SiH3N(C(CH3)(NCH3))(CH3) adsorbed at the (10-15) facet of Ru
functional: rev-vdW-DF2
minimum bond length from adsorbed-species nitrogen to surface ruthenium: 2.09 Å
minimum bond length from adsorbed-species carbon to surface ruthenium: 2.12 Å
minimum bond length from adsorbed-species silicon to surface ruthenium: 2.38 Å
minimum bond length from adsorbed-species hydrogen to surface ruthenium: 1.69 Å
longest intra-adsorbate C-N bond length: 1.48 Å
C–C bond length in the adsorbate: 1.51 Å